DFT results

Within LDA, a two-dimensional (2D) nanosheet of Pb2CdO2I2 [C2/m, #12] (1 layer thick) is found to have a valence band maximum below the vacuum level of 5.82 eV.